DFT results

## interstitial H at the Σ3 (111)[1-10] symmetric tilt grain boundary in RhAl with the CsCl structure, solute concentration at the boundary of 1 atom/0.61 nm²
r2SCAN results
remark: not checked against measurements
lowest segregation energy relative to an interstitial site in bulk RhAl (negative = favored): -0.94 eV